Computed values

Formula  Space group  System  Functional  Remark  Result
amorphous Si3N4 surface with 4.3 NH2 nm⁻² and 4.3 NH nm⁻²  -  reaction Ru(PhEt)(Et-chd) → Ru(PhEt)* + Et-chd (Ru(PhEt)(Et-chd) = (1-ethyl-1,4-cyclohexadiene)(ethylbenzene)ruthenium) at a full inhibitor layer of acetylacetone (enol) (bound by Hacac + NH2* → C5H7O2* + NH3; 3.4 per nm²), less one molecule per cell,, in-plane cell area 1.16 nm²  HSE06-D3(BJ)//r2SCAN+rVV10  not checked against measurements; its edge-sharing tetrahedra may be unusually reactive; its electronic state is in doubt; one patch of a glass that a learned potential made; the slab has a lower form  ΔE, separated reactants → separated products 2.36 eV
BaCu2Ga  R-3m  relaxed using the r2SCAN functional  r2SCAN + Boltzmann transport with a constant mean free path  this method missed its lab check; so anisotropic that a polycrystal's value can lie far from the mean  ordinary Hall effect (OHE) coefficient in a weak a-axis magnetic field at 295 K (negative for electrons) 0.509 ×10⁻¹⁰ m³/C; weak-field ordinary Hall constant at 295 K for a c-axis field (positive if hole-like) 3.78 ×10⁻¹⁰ m³/C; direction-averaged ordinary low-field Hall coefficient RH at 295 K (negative for electrons) 1.60 ×10⁻¹⁰ m³/C
transition state for the gas-phase silylation reaction Zn(CH3)2 + Si2H6 → Zn(SiH3)(CH3) + SiH3CH3  -  reaction path with 2S+1 = 1  ωB97X-D3(BJ)  -  magnitude of the imaginary wavenumber 233 cm^-1; internuclear distance R(Zn–Si) of the additional bond between the two reactant fragments 2.44 Å; Zn-Si Mayer bond order (extra bond between the reactants) 0.42; q_Hirshfeld (first reactant fragment) 0.08 e
wz-ZnO with a cation-site Mg concentration of 50%  -  (0001) film, +1% biaxial strain, Zn24Mg24O48 SQS cell, homogeneous polarization switching via the h-BN-like structure  DFT-r2SCAN  not checked against measurements  transition-state energy for polarization switching, relative to the initial polar state 123.1 meV per formula unit; energy of the switched state relative to the initial state, with the dopant sites unchanged 0.0 meV per formula unit
gas-phase reaction SiEtF3 → SiHF3 + C2H4  -  -  transition-state theory on PBE0-D3(BJ)  not checked against measurements  log10 of the high-pressure-limit unimolecular rate constant k∞ in s⁻¹ at 200 °C -26.2; log10 of the high-pressure-limit unimolecular rate constant k∞ in s⁻¹ at 300 °C -19.4; log10 of the high-pressure-limit unimolecular rate constant k∞ in s⁻¹ at 400 °C -14.6
interstitial C solute at an asymmetric Σ23 40.5° grain boundary in bcc Mo with (5 -14 3)/(-5 -13 6) boundary planes  -  ML-potential energy ranking 61 of 82 (1 = lowest energy), solute loading 0.66 atoms per nm²  DFT-r2SCAN  not checked against measurements  energy of segregation from the most favorable bulk Mo site (negative for exothermic segregation) -0.61 eV
H + SiH3I → HI + SiH3 (abstraction, gas phase)  -  -  transition-state theory with Eckart tunneling on CCSD(T)//ωB97X-D3(BJ)  this method's rates of abstraction were about tenfold off measurements; its basis overbinds saddles with such heavy atoms, so the barrier is probably too low  log10 rate constant (cm3 molecule-1 s-1, 100 °C, high-P limit) -13.1; log10 rate constant (cm3 molecule-1 s-1, 200 °C, high-P limit) -12.3; log10 rate constant (cm3 molecule-1 s-1, 300 °C, high-P limit) -11.8; log10 rate constant (cm3 molecule-1 s-1, 400 °C, high-P limit) -11.5
solution-phase reaction SiF3(SiH3) + H2O2 → SiF3(OSiH3) + H2O (solvent: water)  -  purely implicit solvation in pure water, undissociated molecules at 1 M  DLPNO-CCSD(T)/CBS//B3LYP-D4 plus ωB97M-V/SMD solvation  checked against only a few measurements  free-energy change ΔG from reactants to products at 25 °C -548.0 kJ mol⁻¹
Si(100)-(2×1), with one H on each dimer atom  -  etch step (*Si)2(*SiH)CH + HCl(g) → (*Si)2CH2 + *SiHCl (HCl breaking the C-Si dimer bond; C in place of the reacting Si atom), 1.18 nm² cell  RPBE//r2SCAN+rVV10  not checked against measurements  E_ads = E(surface + reactant) − E(surface) − E(reactant) 0.11 eV; energy of reaction (infinitely separated reactants to product) -1.32 eV
amorphous HfO2 with 6.7 OH/nm²  -  (cyclopentadienyl)tris(dimethylamido)hafnium adsorbed on a full inhibitor layer of isopropanol (bound by iPrOH + OH* → C3H7O* + H2O; 5.0 per nm²), less one molecule per cell,, in-plane cell area 1.19 nm²  r2SCAN+rVV10  not checked against measurements; one patch of a glass that a learned potential made  molecular E_ads, negative for exothermic adsorption -0.69 eV
shorted thin-film capacitor of wurtzite-structured Ga0.67Sc0.33N(0001) with Ti-terminated TiN(111) as top and bottom electrodes  -  thickness: 8 cation planes, alloy ordering: zigzag chains of the minority cation, electrodes: B1 TiN strained to the film, domain state: single  r2SCAN+rVV10  the same calculation in HSE06 missed its lab check; an interface reacted  electron SBH at the interface on the tail side of the polarization vector 1.35 eV; electron SBH at the interface on the head side of the polarization vector 0.62 eV; φBp at the interface where P points from the electrode into the film 2.09 eV; hole barrier height for polarization directed toward the interface 2.82 eV
NH2-covered Ru(0001)  -  slab cell with a surface area of 1.02 nm²  optB88-vdW//rev-vdW-DF2  -  mean reaction energy per adsorbate for forming the adlayer from NH3(g) and H2(g), at 1.0 nm⁻² -0.73 eV; mean reaction energy per adsorbate for forming the adlayer from NH3(g) and H2(g), at 3.9 nm⁻² -0.67 eV; mean reaction energy per adsorbate for forming the adlayer from NH3(g) and H2(g), at 7.9 nm⁻² -0.66 eV; mean reaction energy per adsorbate for forming the adlayer from NH3(g) and H2(g), at 9.8 nm⁻² -0.48 eV; mean reaction energy per adsorbate for forming the adlayer from NH3(g) and H2(g), at 11.8 nm⁻² -0.37 eV; mean reaction energy per adsorbate for forming the adlayer from NH3(g) and H2(g), at 12.8 nm⁻² -0.21 eV